Compound & Space group & Case & Method & Remark & Formation energy [eV/atom] \\
\hline
orthorhombic Mg2Pt2Ga & Immm & - & PBEsol & - & -0.77 \\
orthorhombic C10H4F2O2Te & Pnma & - & SevenNet-0 (machine-learned potential) & doubtful: it includes the strain energy of another functional's geometry & -0.26 \\
tetragonal Co5PtNi2 & I4/mmm & - & PBEsol & - & -0.01 \\
triclinic W2Rh2CoAl5 & P1 & P1 ordering & optPBE-vdW & doubtful: it includes the strain energy of another functional's geometry & -0.46 \\
tetragonal La2Ni4ZnGa3 & P-4m2 & - & PBEsol & - & -0.50 \\
tetragonal magnesium hexafluorozirconate (MgZrF6) & P4/mmm & - & SevenNet-0 (machine-learned potential) & - & -3.35 \\
tetragonal VRuFe2 & P4/mmm & - & PET-OMat-S (machine-learned potential) & - & -0.05 \\
orthorhombic Pt5Ag & Cmmm & - & SevenNet-l3i5 (machine-learned potential) & - & 0.03 \\